DFT results

PBEsol ΔSCF on r2SCAN+rVV10 geometries gives a Cl atom (in Cl3Si; bonded to Si, and to Hf of the surface; Cl-Si 2.22 Å, Cl-surface Hf 2.67 Å) of the adsorbed product of the step SiCl3* → SiCl2* + Cl* (earlier: Si2Cl6 dissociates at its bond to SiCl3; SiCl3 = trichlorosilyl) on pristine monoclinic HfO₂(1̄11) (surface concentration Γ = 0.76 nm⁻²) (remark: not checked against measurements; the product may have lower forms) a Cl 2p3/2 XPS chemical shift referenced to the Cl atom bonded to Si in the free Si₂Cl₆ molecule of -1.76 eV.